Computed values

formula & symmetry & case & theory & remark & largest eigenvalue of the HSE06 hole effective mass tensor [m0] \\
\hline
tetragonal ZrNb$_2$WO$_4$(AsO$_4$)$_4$ & P4, #75 & carriers: holes & HSE06 hybrid DFT & or more & 50 \\